Within r²SCAN+rVV10, magnesium- and tungsten-doped TiO2 anatase (1 Mg and 1 W in place of titanium in 16 formula units) (lowest arrangement found, stress-free, space group Pmm2, the ideal anatase cell's axes a ≤ b) (remark: this method missed its lab check) is found to have a soft-mode frequency (E ∥ a) of 130 cm⁻¹, a soft phonon frequency for polarization along b of 233 cm⁻¹, a polar soft-mode frequency ω_SM along c of 328 cm⁻¹, a relative contribution of the soft mode to the lattice dielectric constant along a of 0.13, a soft-mode fraction of the ionic dielectric constant along b of 0.11 and a soft-mode dielectric strength normalised to the sum over all polar phonons (E ∥ c) of 0.66.

perovskite BaZrO3 with 1 Ba for Zr and 1 O vacancy in 8 formula units (lowest arrangement found, stress-free, space group P1, pseudocubic axes a ≤ b ≤ c) was studied in DFT-LDA (remark: the same calculation in r2SCAN+rVV10 missed its lab check; the cell is polar, so this may be a frozen ferroelectric's response), where its soft-mode frequency (E ∥ a) equals 229 cm⁻¹, its soft phonon frequency for polarization along b equals 199 cm⁻¹, its polar soft-mode frequency ω_SM along c equals 194 cm⁻¹, its relative contribution of the soft mode to the lattice dielectric constant along a equals 0.14, its soft-mode fraction of the ionic dielectric constant along b equals 0.20 and its soft-mode dielectric strength normalised to the sum over all polar phonons (E ∥ c) equals 0.22.

Within DFT (PBEsol), perovskite SrHfO3 with 1 La for Sr and 1 Na for Sr in 8 formula units (lowest arrangement found, stress-free, space group Pm, pseudocubic axes a ≤ b ≤ c) (remark: the same calculation in r2SCAN+rVV10 missed its lab check) is found to have a soft-mode frequency (E ∥ a) of 127 cm⁻¹, a soft phonon frequency for polarization along b of 196 cm⁻¹, a polar soft-mode frequency ω_SM along c of 83 cm⁻¹, a relative contribution of the soft mode to the lattice dielectric constant along a of 0.16, a soft-mode fraction of the ionic dielectric constant along b of 0.12 and a soft-mode dielectric strength normalised to the sum over all polar phonons (E ∥ c) of 0.13.

Within DFT (PBEsol), perovskite SrHfO3 containing 2 K-for-Sr substitution(s) and 1 O vacancy among 8 formula units (lowest arrangement found, stress-free, space group Pm, pseudocubic axes a ≤ b ≤ c) (remark: the same calculation in r2SCAN+rVV10 missed its lab check) is found to have a soft-mode frequency (E ∥ a) of 73 cm⁻¹, a soft phonon frequency for polarization along b of 222 cm⁻¹, a polar soft-mode frequency ω_SM along c of 95 cm⁻¹, a relative contribution of the soft mode to the lattice dielectric constant along a of 0.10, a soft-mode fraction of the ionic dielectric constant along b of 0.15 and a soft-mode dielectric strength normalised to the sum over all polar phonons (E ∥ c) of 0.13.

(Mg, Nb) co-doped SrZrO3 perovskite (1 Mg and 2 Nb on Zr sites per 8 f.u.) (lowest arrangement found, stress-free, space group P-1, pseudocubic axes a ≤ b ≤ c) was studied in DFT-LDA (remark: the same calculation in r2SCAN+rVV10 missed its lab check), where its soft-mode frequency (E ∥ a) equals 91 cm⁻¹, its soft phonon frequency for polarization along b equals 80 cm⁻¹, its polar soft-mode frequency ω_SM along c equals 163 cm⁻¹, its relative contribution of the soft mode to the lattice dielectric constant along a equals 0.14, its soft-mode fraction of the ionic dielectric constant along b equals 0.14 and its soft-mode dielectric strength normalised to the sum over all polar phonons (E ∥ c) equals 0.20.

a (110) superlattice composed of the perovskites SrTiO3 and SrSnO3 (1 and 1 cation planes in turn, stress-free, space group P21, pseudocubic axes a ≤ b) was studied in DFT-LDA (remark: the same calculation in r2SCAN+rVV10 missed its lab check; omits the quantum motion that keeps real SrTiO3 non-polar), where its soft-mode frequency (E ∥ a) equals 101 cm⁻¹, its soft phonon frequency for polarization along b equals 101 cm⁻¹, its polar soft-mode frequency ω_SM along c equals 148 cm⁻¹, its relative contribution of the soft mode to the lattice dielectric constant along a equals 0.12, its soft-mode fraction of the ionic dielectric constant along b equals 0.10 and its soft-mode dielectric strength normalised to the sum over all polar phonons (E ∥ c) equals 0.23.

Within DFT (PBEsol), the perovskite phase of GdScO3 ((110) film at +2% biaxial strain, space group Pnma, pseudocubic axes a ≤ b) (remark: the same calculation in r2SCAN+rVV10 missed its lab check; r2SCAN+rVV10 missed a lab check of how strain shifts anatase's soft mode) is found to have a soft-mode frequency (E ∥ a) of 171 cm⁻¹, a soft phonon frequency for polarization along b of 171 cm⁻¹, a polar soft-mode frequency ω_SM along c of 133 cm⁻¹, a relative contribution of the soft mode to the lattice dielectric constant along a of 0.26, a soft-mode fraction of the ionic dielectric constant along b of 0.26 and a soft-mode dielectric strength normalised to the sum over all polar phonons (E ∥ c) of 0.55.

perovskite BaZrO3 with 1 Zn for Zr and 1 O vacancy in 8 formula units (lowest arrangement found, stress-free, space group Cm, pseudocubic axes a ≤ b ≤ c) was studied in DFT-LDA (remark: the same calculation in r2SCAN+rVV10 missed its lab check; the cell is polar, so this may be a frozen ferroelectric's response), where its soft-mode frequency (E ∥ a) equals 203 cm⁻¹, its soft phonon frequency for polarization along b equals 203 cm⁻¹, its polar soft-mode frequency ω_SM along c equals 85 cm⁻¹, its relative contribution of the soft mode to the lattice dielectric constant along a equals 0.13, its soft-mode fraction of the ionic dielectric constant along b equals 0.13 and its soft-mode dielectric strength normalised to the sum over all polar phonons (E ∥ c) equals 0.11.